Cr3Fe3Ir2 (space group P-6m2), Mn_Fe defect, sublattice concentration 1/9; DFT-LDA (remark: doubtful); density of states within about 0.4 eV of the Fermi energy: 1.034 states/eV per atom
MoRe (space group R-3m); DFT (PBE); density of states within about 0.4 eV of the Fermi energy: 0.962 states/eV per atom
Cu3Au-type TiZn3; DFT (PBEsol) (remark: doubtful: the average over energy may be far from the value at the Fermi level itself, and can even change the other way); density of states within about 0.4 eV of the Fermi energy: 0.700 states/eV per atom
α-Ti (space group P63/mmc), neutral B interstitial, 36-atom cell; r²SCAN+rVV10; density of states within about 0.4 eV of the Fermi energy: 1.022 states/eV per atom
ordered Si1.5Ge0.5C (space group I-4m2), P_C defect, sublattice concentration 1/10; DFT (PBEsol); density of states within about 0.4 eV of the Fermi energy: 0.201 states/eV per atom
NaAu2 (space group I41/amd), under -0.5% of biaxial strain in the (001) plane; r2SCAN meta-GGA; density of states within about 0.4 eV of the Fermi energy: 0.259 states/eV per atom
rock salt lutetium monoselenide; DFT (PBEsol); density of states within about 0.4 eV of the Fermi energy: 0.494 states/eV per atom
Ti5NbN6 (space group P-3m1), Hf substituting for Nb, 1 in 4; DFT (PBEsol); density of states within about 0.4 eV of the Fermi energy: 0.409 states/eV per atom